First-principles data

r2SCAN+rVV10//rev-vdW-DF2 run on HI adsorbed on Ru(0001) precovered with 1.9 chd per nm², 1.59 nm² cell, chd: 1,3-cyclohexadiene (remark: the same calculation in rev-vdW-DF2 missed its lab check on clean surfaces; an adsorbed state may be short-lived; the clean surface's cell may differ in width) finished: shift in adsorption energy vs. the clean surface (positive if weaker) = 0.07 eV
r2SCAN+rVV10//rev-vdW-DF2 run on Mo(cyclo[CCHCHCHCHCH])(CO)3 adsorbed on Mo(110) precovered with 11.4 O per nm², cell cross-section 1.75 nm^2 (remark: the same calculation in rev-vdW-DF2 missed its lab check on clean surfaces; an adsorbate's ring lies on the surface, and has nearly left its metal; the layer has a lower arrangement that the search missed) finished: shift in adsorption energy vs. the clean surface (positive if weaker) = 4.24 eV